[BEEF-vdW] monoclinic Hg2Zn2S3Te (space group Pm), Br at the S position (BrS) (site 3 of 6), 1 in 12: calculated occupied-unoccupied gap = 0.000 eV
[HSE06+D3(BJ)] trigonal VSn3S4Te4 (space group P3m1), P at the S position (P_{S}) (site 4 of 4), 1 in 12 (remark: doubtful): ΔE_sub = 1.8 eV
[HSE] tetragonal Ca3Pd2 (space group P4/mbm), (1 0 1) surface, 14.5 Å film (remark: doubtful: it includes the strain energy of another functional's geometry): E_surf = 0.8 J/m²
[GGA-PBEsol] monoclinic FeF2 (space group C2/m), (1 1 0) surface, 6.5 Å film (remark: not the ground state): IP = 4.6 eV
[HSE] triclinic MgGaAlSe2Te2 (space group P1): a = 5.985 Å, b = 6.054 Å, cell length c = 6.958 Å
[r²SCAN] rhombohedral YTa2Ni9 (space group R-3m), neutral missing Ni atom (VNi) (10-fold site), 36-atom cell: DOS within ~0.4 eV of EF = 0.976 states/eV per atom
[HSE] rhombohedral CoPtGe4 (space group R-3m), (11-20) surface, 8.1 Å film (remark: doubtful: it includes the strain energy of another functional's geometry): E_surf = 1.1 J/m²
[HSE] monoclinic LaSc3Al8 (space group Cm), Mg at the Sc position (MgSc) (next to 12 Al, 3 La and 1 Sc), 1 in 9: ΔE_sub = 1.1 eV
[AM05] tetragonal K3NiO2 (space group P4_2/mnm), neutral missing K atom (VK) (12-fold site), 24-atom cell, from the pure elements (remark: doubtful: it includes the strain energy of another functional's geometry): formation energy E_f = 0.4 eV
[GGA-PBEsol] zircon GdVO4, Sc at the Gd position (Sc_{Gd}), 1 in 6: a = 7.132 Å, cell length c = 6.244 Å, average nearest-neighbor distance at the 8-coordinate dopant site = 2.286 Å, volumetric strain based on volume per atom = -2.285 %
[optB88-vdW] tetragonal BaTa2O6 (space group P4/mmm), neutral missing Ta atom (VTa), 36-atom cell (remark: doubtful): total magnetization of the cell = 0.124 μ_B, largest local spin magnetic moment μ_spin = 0.019 μ_B
[DFT-LDA] tetragonal Ag9Zn2Ga (space group P4/mmm): DOS within ~0.4 eV of EF = 0.299 states/eV per atom
[MACE-MPA-0 (machine-learned potential)] hexagonal LaB8 (space group P6/mmm): heat of formation = 0.4 eV/atom
[GGA-PBEsol] tetragonal Ti2IrCo2NiAl2 (space group P-4m2): magnetization M = 0.1 μ_B/atom
[r²SCAN] tetragonal BaSr15 (space group P4/mmm), neutral missing Sr atom (VSr) (site 1 of 7), 32-atom cell: DOS within ~0.4 eV of EF = 1.295 states/eV per atom
[OFR2] monoclinic FrAgF5 (space group C2/m), (1 0 0) surface, 13.3 Å film: calculated band-gap energy = 0.0 eV